{"compound": "indium phosphide InP", "space_group": "F-43m, #216", "system": "periodically ordered alloy containing 1 Te_P per 8 P lattice sites, neutral In8P7Te cell of symmetry F-43m, in tension along [111], other stresses relaxed", "method": "DFT-r2SCAN", "transverse strain along [1-10] at 15% tensile strain [%]": -2.8, "transverse strain along [1-10] at 16.7% tensile strain [%]": -2.9, "transverse strain along [1-10] at 17.5% tensile strain [%]": -2.9, "transverse strain along [1-10] at 18.8% tensile strain [%]": -2.9, "transverse strain along [1-10] at 20% tensile strain [%]": -2.7}